{"formula": "Pb3STe2", "sg": "P-3m1", "case": "(10-10)-oriented surface, 15.6 Å film", "xc": "GGA-PBE", "electron affinity [eV]": 3.99}
{"formula": "hafnium dioxide", "sg": "C2/m", "case": "(100)-oriented surface, 12.6 Å film", "measured": "HfO2 (phase not stated): electron affinity = 2.7 eV", "xc": "r²SCAN", "electron affinity [eV]": 1.85}
{"formula": "CuInSSe", "sg": "Cc", "case": "(010)-oriented surface, 8.1 Å film", "xc": "revPBE+D3(BJ)", "electron affinity [eV]": 4.05}
{"formula": "SnGeSe4", "sg": "P2/m", "case": "sheet, 3 layers", "xc": "PBE+D3(BJ)", "electron affinity [eV]": 5.44}
{"formula": "cubic diamond (carbon)", "case": "(111)-oriented surface, 22.7 Å film, hydrogen-capped", "xc": "GGA-PBEsol", "electron affinity [eV]": 0.82}
{"formula": "HfZr3S12", "case": "sheet", "xc": "GGA-PBEsol", "electron affinity [eV]": 4.96}
{"formula": "AgBiOCl2", "sg": "Cmcm", "case": "sheet, 1 layer", "xc": "HSE06@PBE", "electron affinity [eV]": 3.46}
{"formula": "Li3Ga2AlO6", "sg": "C2/m", "case": "(010)-oriented surface, 13.0 Å film", "xc": "HSE06@PBE", "electron affinity [eV]": 2.63}
{"formula": "BiSbTe3", "sg": "C2/m", "case": "sheet, 1 layer", "xc": "PBE0@PBE", "electron affinity [eV]": 3.80}
{"formula": "ZnHfSb2", "sg": "R3m", "case": "(11-20) surface, 4.5 Å film", "xc": "GGA-PBE", "electron affinity [eV]": 4.38}
{"formula": "indium oxide bromide", "sg": "Pmmn", "case": "sheet, 2 layers", "xc": "LDA", "electron affinity [eV]": 5.29}
{"formula": "MgZnSSe", "sg": "P3m1", "case": "(11-20)-oriented surface, 12.1 Å film", "xc": "GGA-PBE", "electron affinity [eV]": 3.70}
{"formula": "ordered Zr0.5Ti0.5O2", "sg": "C2/m", "case": "(100)-oriented surface, 10.1 Å film", "xc": "GGA-PBEsol", "electron affinity [eV]": 4.04}
{"formula": "ordered Ge0.75Si0.25", "sg": "R3m", "case": "(11-20)-oriented surface, 11.8 Å film, hydrogen-capped", "xc": "PBE+D3", "electron affinity [eV]": 3.26}
{"formula": "zirconium pentatelluride", "sg": "Cmcm", "case": "sheet, 2 layers", "xc": "PBE+D3(BJ)", "remark": "doubtful: the k-points may have missed a band edge, or a crossing of bands", "electron affinity [eV]": 4.37}
{"formula": "brucite MgH2O2", "sg": "P-3m1", "case": "sheet, 5 layers", "xc": "PBE+rVV10L", "electron affinity [eV]": 1.12}